Calculated properties

Within r2SCAN, InRuLa (space group C2/m, No. 12) is found to have a mean La Bader volume of 23.4 Å3, a mean Ru Bader volume of 22.9 Å3 and a mean In Bader volume of 25.4 Å3.

Within r2SCAN+rVV10, RhTlRb2Br6 (space group Fm-3m, No. 225) is found to have a convex hull distance ΔE_hull of 41 meV per atom, a cohesive energy of 3.06 eV per atom, a theoretical density of 4.81 g/cm³ and a SOC-corrected formation energy of -1.174 eV per atom.

RuRa2F8 (space group C2/m, No. 12) was studied in r2SCAN, where its largest on-site spin moment (sphere-integrated) equals 1.14 Bohr magnetons.

MnPd3Pt12 (space group P4/mmm) was studied in r2SCAN, where its calculated band gap with SOC equals 0.00 eV.

AlPtNbTi (space group Pmmm, No. 47) was studied in r2SCAN, where its absolute value of the nuclear quadrupole coupling constant of niobium equals 15.4 MHz, its highest nuclear quadrupole resonance frequency of niobium equals 2.41 MHz, its electric field gradient Vzz at Al equals -1.94 ×10²¹ V/m², its EFG asymmetry (Al) equals 0.31, its absolute value of the nuclear quadrupole coupling constant of aluminum equals 6.88 MHz and its highest nuclear quadrupole resonance frequency of aluminum equals 2.02 MHz.

Within r2SCAN, Pt6Ba2SiP (space group R-3m, No. 166) is found to have a nearest-neighbour bond length d(Pt–P) of 2.38 Å, a nearest-neighbour bond length d(Pt–Si) of 2.45 Å and a nearest-neighbour bond length d(Ba–Pt) of 3.31 Å.

AgCuSr2P2 (space group P-6m2, No. 187) was studied in r2SCAN, where its mean atomic volume equals 22.1 Å^3/atom.

ordered Hf0.5Ti0.5I3 (space group C2/m, No. 12) was studied in HSE06, where its calculated band gap equals 1.70 eV.

C9H8MnO6 (space group P2_1, No. 4) was studied in r2SCAN+rVV10, where its CBM effective mass equals 6.80 m0.

Within r2SCAN, Ho (space group Fm-3m, No. 225) is found to have a CIELAB lightness L* of 79, an a* of 1, a CIELAB b* (+ yellow, − blue) of 1 and a C* of 1.

Within r2SCAN, SnAl3Ti12 (space group Pmmm, No. 47) is found to have a n(Ti 3d) per atom summed over filled states of 2.9, a centre of gravity of the occupied Ti 3d states with respect to the Fermi energy of -1.27 eV, a n(Al 3p) per atom summed over filled states of 2.8, a centre of gravity of the occupied Al 3p states with respect to the Fermi energy of -2.18 eV, a n(Sn 5s) per atom summed over filled states of 1.3 and a centre of gravity of the occupied Sn 5s states with respect to the Fermi energy of -8.34 eV.

Within r2SCAN, Rb4CoH6 (space group Im-3m) is found to have a CIELAB lightness L* of 16, an a* of 13, a CIELAB b* (+ yellow, − blue) of -12 and a C* of 18.